DD-PBE0 on r²SCAN geometries run on lanthanum interstitial in amorphous MgSiO3, total charge +3, sample mean over the set of cells (remark: not checked against measurements; a learned potential made the glass; a lower path may be missing) finished: overall barrier to travel 10 Å from the most stable position = 3.92 eV
r²SCAN+rVV10 run on initially clean Si(111)-(2×2) adatom–rest-atom surface after adsorption of 11.7 F atoms per nm², removal of one surface atom as SiF3(g), 1.53 nm² slab cell (remark: not checked against measurements; a rebuilt layer, which a real surface needn't reach; an upper bound) finished: lowest removal energy found among the sites, with any ligands supplied by the surface = 3.14 eV
HSE06 run on rutile germanium(IV) oxide, Ge-site Mo, charge 0, spin 1, about D2h symmetry, nucleus: Ge with 6 O at 1.86 to 1.91 Å, 3.47 Å from the atom with the most spin, mean of 4 alike finished: C_Q(⁷³Ge) = 18.8 MHz, η_Q = 0.57, spin-up minus spin-down electron count in the atom's Voronoi cell = 0.005 electrons, atomic s spin population ρ_s (PAW sphere) = 0.004 electrons, net p-electron spin within the atom's projector augmented-wave sphere = 0.003 electrons, N_d↑ − N_d↓ in the atom's PAW sphere = 0.001 electrons
HSE06 run on V_O with added F near the a-HfO2/a-Al2O3 interface, 1.9 Å into the a-HfO2 from interface 1 (remark: one site in one model; a metastable level; a nearby site is lower; a lower state of another sort isn't counted; this method missed its lab check) finished: ε(+1/0) − E_VBM, a-HfO2 = 4.49 eV
HSE06 on r²SCAN geometries run on zinc monoselenide (F-43m, #216), nitrogen on the selenium sublattice at the Se-core 30° Shockley partial dislocation, Burgers vector 1/6⟨112⟩, line direction ⟨110⟩, glide plane (111), lowest-energy core found, one defect per 16.0 Å of line (remark: the same calculation in r2SCAN missed its lab check in Si; includes the potential of a charged line, which depends on the cell) finished: defect–dislocation binding energy for q = -1, positive for attraction = -0.22 eV
r²SCAN run on In-Ga-O in the amorphous phase (In:Ga at. ratio 1:1), O atom (bonded to 3 In and 1 Ga; 2.33 Å from the defect) at an O vacancy holding one H (charge -1; as H on metal; the missing O was bonded to 3 In and 1 Ga; nearest metals Ga at 1.7 Å, In at 2.0 Å, In at 2.4 Å, In at 2.7 Å and In at 2.9 Å) (remark: not checked against measurements; a learned potential made the glass; the structure isn't a minimum in HSE06; it may ionize in a larger cell; metals trap two of the electrons, and in HSE06 such forms are almost never as stable as charge +1; without the cell's charged background, about 0.2 eV higher per unit of positive charge; with the core hole its sign may differ) finished: initial-state chemical shift of the O 1s binding energy from its mean in the defect-free film = 0.50 eV, O 1s binding energy shift without final-state effects, relative to the same atom in the absence of the defect = 0.01 eV
PBEsol run on Mo(110) with no preadsorbed species, band of the bend of CH bonded to two C and two Mo (mixed with the C-C stretch of CH bonded to two C and two Mo; the 3rd highest in wavenumber of 7 such; 2 modes per cell) at the reacting site before the step C5H5* + H* → CpH (earlier: CpH dissociates at a bond to H), 1.1 nm² per periodic cell (remark: such values missed their lab check in r2SCAN+rVV10) finished: intensity-weighted mean harmonic frequency = 1187 1/cm
HSE06 on r²SCAN geometries run on amorphous oxide with a metal composition of In:Ga:Zn = 2:3:1, O atom (bonded to 1 In and 2 Ga at 1.83 to 2.24 Å), defect-free, melt-quenched sample 4 (remark: such values missed their lab check; a learned potential made the glass) finished: ¹⁷O QCC (C_Q) = 5.27 MHz
r²SCAN+rVV10 run on otherwise clean AlN(10-10), reaction GeH4(g) + NH2* → NH(GeH3)* + H2(g) (exchange with a surface group; the molecule's Ge atom gives one of its own H atoms to the leaving group, and takes the surface's) at a surface Al atom, a neighbouring N bears H, 1.23 nm² cell (remark: not checked against measurements; a lower path may exist; the reference surface relaxed to a lower form; the surface rearranged as it relaxed) finished: activation energy from an intermediate = 3.38 eV, TS energy vs. separated reactants = 2.28 eV, ΔE‡_rev (adsorbed products) = 2.31 eV
r²SCAN with a full core hole run on amorphous InGaZnO4 of low density (5.53 g/cm³), O atom (neighbours Ga at 1.82 Å (which has 4 O), Ga at 1.84 Å (4 O), Zn at 1.97 Å (3 O); 2.66 Å from the defect) at an O vacancy (charge 0; the missing O was bonded to 2 Ga and 2 Zn; nearest metals Ga at 1.2 Å, Zn at 1.8 Å, Zn at 1.9 Å, Ga at 2.6 Å and Ga at 2.9 Å) (remark: such values missed their lab check; a learned potential made the glass) finished: ΔE_onset (O K-edge XAS, relative to the same atom without the defect) = 0.03 eV, shift of the intensity-weighted mean energy of the O K-edge absorption vs. the same atom with the defect absent = -0.12 eV
PBEsol run on WC (P-6m2), randomly placed Ta atoms on W sites, 11.8 per 100 lattice sites, or 24% of the W sites finished: N(E_F) = 0.37 states/(eV atom)
r²SCAN-D4//ωB97X-D3(BJ) run on gas-phase ion-pair formation e⁻ + SeCl(NHtBu) → SeCl⁻ + NHtBu⁺ (rearranged) + e⁻ (remark: not checked against measurements) finished: 0 K thermochemical limit for the reaction = 5.13 eV
transition-state theory with Eckart tunneling on ωB97M-V//ωB97X-D3(BJ) run on gas-phase protolysis MoO2(acac)2 + HI → MoO2(acac)I + Hacac, Hacac: acetylacetone (enol), acac: acetylacetonate (remark: this method missed its lab check on rates) finished: log10 of the per-collision reaction probability at 100 °C in the high-pressure limit = -12.6, log10 of the per-collision reaction probability at 200 °C in the high-pressure limit = -10.9, log10 of the per-collision reaction probability at 300 °C in the high-pressure limit = -9.9, log10 of the per-collision reaction probability at 400 °C in the high-pressure limit = -9.1
HSE06 on r²SCAN geometries run on amorphous In-Ga-Zn oxide (In:Ga:Zn = 1:3:6), O atom (bonded to 1 Ga and 2 Zn; 3.28 Å from the defect) at interstitial H (charge -1; as H on metal; nearest metals Zn at 1.7 Å, Ga at 1.9 Å, Zn at 2.1 Å, Ga at 2.4 Å and Zn at 2.9 Å) (remark: such values missed their lab check; a learned potential made the glass; usually not the lowest form at this charge) finished: ¹⁷O QCC (C_Q) = 4.13 MHz
PBEsol run on isolated Au adatom on Pt(111) under 3% biaxial tensile strain (remark: the same calculation in r2SCAN+rVV10 missed its lab check on metal adatoms) finished: E_ad, free-atom reference (negative for exothermic adsorption) = -3.479 eV
r²SCAN-D4/SMD//B3LYP-D4 run on the aqueous cleavage of the Si-H bond of Si(GeH3)3-H (a cluster model of SiGe) by acid hydrolysis with H3O⁺, 3 further explicit waters, etchant at 1 mol/L, direct path with no adduct (remark: this method missed its lab check; the change with temperature is unreliable; probably too high, as the hydronium must stay beside the bond) finished: lg(k/s⁻¹) per bond from Eyring theory at 80 °C and c(etchant) = 1 mol/L = -8.0, lg(k/s⁻¹) per bond from Eyring theory at 160 °C and c(etchant) = 1 mol/L = -5.8
r²SCAN run on amorphous oxide with a metal composition of In:Ga:Zn = 2:1:3, In atom (neighbours O at 2.15, 2.17, 2.23, 2.24 and 2.26 Å; H at 1.74 Å; nearest metal Zn at 3.00 Å; 1.74 Å from the defect) at an O vacancy holding one H (charge -1; as H on metal; the missing O was bonded to 1 In, 1 Ga and 1 Zn; nearest metals Zn at 1.7 Å, Ga at 1.7 Å, In at 2.3 Å, In at 2.8 Å and Zn at 3.2 Å) (remark: such values missed their lab check, which had only other elements; a learned potential made the glass; it may ionize in a larger cell; metals trap two of the electrons, and in HSE06 such forms are almost never as stable as charge +1) finished: C_Q(¹¹⁵In) = -335 MHz, asymmetry parameter η of the electric field gradient tensor = 0.31
HSE06 run on V_N defect in the interface region of Al2O3 on GaN(0001), d = 4.1 Å into GaN, interface 1: Ga-polar GaN(0001)/Al2O3 (remark: one site in one model; this method missed its lab check) finished: energy of the +3/+1 transition level relative to the valence-band edge of GaN = 0.49 eV, energy of the +1/0 transition level relative to the valence-band edge of GaN = 2.95 eV, energy of the 0/-1 transition level relative to the valence-band edge of GaN = 3.02 eV
B3LYP-D4/C-PCM run on first activated complex formed when an aqueous HF2⁻ ion breaks the silicon–oxygen bond of the SiO2 model compound Si(OH)2F-OSiH3, 1 further explicit water, etchant at 1 mol/L, associative path; at this point: Si-F forms finished: r(Si–O_leaving) = 1.638 Å, imaginary frequency magnitude = 148 1/cm, d(Si–F) of the forming bond = 2.168 Å, entering group–reaction centre–leaving group angle = 83 degrees
RPBE//r²SCAN+rVV10 run on TiN(100) at zero adsorbate coverage, etch step *NH2 + *NH → *N + NH3(g) (NH3 forming from NH2 and a neighbouring NH; once the site has reacted with 3 HF), 1.16 nm² slab cell (remark: not checked against measurements; its electronic state is in doubt; the initial surface may have a lower form; the reference surface relaxed to a lower form) finished: ΔE_rxn (to adsorbed products) = -0.92 eV
PBEsol ΔSCF on r²SCAN+rVV10 geometries run on bare (111)-oriented rhodium surface, Cl atom (in Cl3Si; bonded to Si, and to Rh of the surface; one of 2 alike) of the adsorbed product of the step SiCl4 → SiCl3* + Cl*, coverage 1.01 × 10¹⁴ cm⁻² (remark: not checked against measurements; the product may have lower forms) finished: Cl 2p3/2 binding energy shift relative to Cl bonded to Si in gas-phase SiCl4 (work function of the adsorbate-free surface added) = -2.37 eV
r²SCAN+rVV10 run on zero-bias junction of w-Al0.67Sc0.33N(0001) with Ti-terminated TiN(111) on both sides, 8 cation planes thick, ordered alloy with zigzag chains of the rarer cation, rock-salt TiN strained to fit the film, abrupt single-domain model, with Ru in place of the metal of the electrode's first plane at its top interface, polarized toward the top interface, planes counted from the interface that the polarization points away from (remark: not checked against measurements; the electrode is strained by up to 5.6%) finished: layer-resolved out-of-plane cation–anion polar shift (cation layer 1) = 0.63 Å, layer-resolved out-of-plane cation–anion polar shift (cation layer 2) = 0.52 Å, layer-resolved out-of-plane cation–anion polar shift (cation layer 3) = 0.53 Å, layer-resolved out-of-plane cation–anion polar shift (cation layer 4) = 0.54 Å, layer-resolved out-of-plane cation–anion polar shift (cation layer 5) = 0.53 Å, layer-resolved out-of-plane cation–anion polar shift (cation layer 6) = 0.54 Å
PBE0-D3(BJ)//ωB97X-D3(BJ) run on pre-reactive complex for the protonolysis reaction Ru(OH)F4 + H2O → Ru(OH)2F3 + HF in the gas phase, spin quartet (remark: not checked against measurements) finished: H_rel (298 K, separated reactants as zero) = -111.8 kJ mol⁻¹
r²SCAN+rVV10 run on Pca2₁ HfO2 with Ba on 3.12% and Nb on 6.25% of the cation sites, fully relaxed at zero stress, one Hf29Nb2BaO64 special quasirandom structure, uniform switching path that exchanges the polar and spacer layers (remark: another path to the same state is lower) finished: V‡ per cation site = 35.48 Å³, calculated E_gap (at the transition state) = 3.7 eV
G0W0@ωB97X-D3(BJ)//ωB97X-D3(BJ) run on gaseous RhCp(chd), name: (1,3-cyclohexadiene)(cyclopentadienyl)rhodium (remark: not checked against measurements) finished: binding energy of occupied level 13, counted from the highest, with levels of like energy grouped = 14.3 eV, binding energy of occupied level 14, counted from the highest, with levels of like energy grouped = 15.3 eV, binding energy of occupied level 15, counted from the highest, with levels of like energy grouped = 16.3 eV, binding energy of occupied level 16, counted from the highest, with levels of like energy grouped = 16.9 eV, binding energy of occupied level 17, counted from the highest, with levels of like energy grouped = 17.5 eV, binding energy of occupied level 18, counted from the highest, with levels of like energy grouped = 17.8 eV
ωB97X-D3(BJ) run on gaseous GaMe2(hmds), name: (bis(trimethylsilyl)amido)dimethylgallium finished: Ga–C interatomic distance (central atom to ligand) = 1.967 Å, Ga–N interatomic distance = 1.861 Å, C-Ga-C bond angle = 122 degrees, angle between the Ga–C and Ga–N bonds = 119 degrees
r²SCAN+rVV10 run on a-SiO2 with a free-OH surface coverage of 1.4 groups/nm², etch step (*O)2Si(OH)2 + H2O(g) → (*O)Si(OH)3 + *OH (H2O breaking the Si-O back bond; once the site has reacted with 1 H2O), Si site with initial Si-O bond lengths of 1.61, 1.62, 1.63 and 1.63 Å, cleavage of the 1.63 Å bond, 1.45 nm² surface cell (remark: one patch of a glass that a learned potential made; one site of one small amorphous model; the surface is metastable, as it has a lower form) finished: E_HOMO (slab, before reaction, vs. vacuum) = -7.64 eV, slab LUMO energy vs. vacuum before the reaction step = -1.88 eV, Δμ_⊥ per cell (initial surface → TS, outward positive) = -0.18 e Å
r²SCAN run on amorphous oxide with a metal composition of In:Ga:Zn = 2:1:2, O atom (bonded to 2 In and 1 Ga; 3.35 Å from the defect) at an O vacancy (charge 0; the missing O was bonded to 1 In and 3 Zn; nearest metals Zn at 1.5 Å, In at 1.9 Å, Zn at 2.3 Å, Zn at 2.5 Å and Zn at 3.7 Å) (remark: such values missed their lab check; a learned potential made the glass) finished: ¹⁷O QCC (C_Q) = 3.88 MHz, asymmetry parameter η of the electric field gradient tensor = 0.53
RPBE run on hafnium disilicide (Cmcm, #63), C49 (axes c < a < b), (010)-plane shear along [001], relaxed shear with all other stresses zero (remark: not checked against measurements) finished: engineering shear strain γ at the ideal shear strength = 17.5 %
r²SCAN+rVV10 run on stibnite (diantimony trisulfide), Co interstitial defect (remark: a lower state may be missing) finished: number of unpaired electrons per defect of charge +2 = 3, number of unpaired electrons per defect of charge +1 = 2, number of unpaired electrons per defect of charge -3 = 0.0, number of unpaired electrons per defect of charge -5 = 0.0, m_loc(Co), q = +2, PAW-sphere projection = 2.32 Bohr magnetons, m_loc(Co), q = +1, PAW-sphere projection = 1.73 Bohr magnetons
r²SCAN run on monoclinic hafnium(IV) oxide, Hf-site Sn next to Hf-site Zr, q = -2 finished: Bader atomic charge at a single O site (distance to defect centre: 3.0 Å) = -1.30 e, Bader atomic charge at a single Hf site (distance to defect centre: 3.1 Å) = 2.62 e, Bader atomic charge at a single O site (distance to defect centre: 3.2 Å) = -1.33 e, Bader atomic charge at a single O site (distance to defect centre: 3.5 Å) = -1.34 e, Bader atomic charge at a single O site (distance to defect centre: 3.8 Å) = -1.36 e, Bader atomic charge at a single O site (distance to defect centre: 4.0 Å) = -1.33 e
binary-encounter-Bethe (BEB) theory on Hartree-Fock orbitals with an ωB97M-V threshold run on gaseous SiMe3(CH2Ph), name: (benzyl)trimethylsilane (remark: this method missed its lab check) finished: peak electron-impact TICS = 26.9 Å²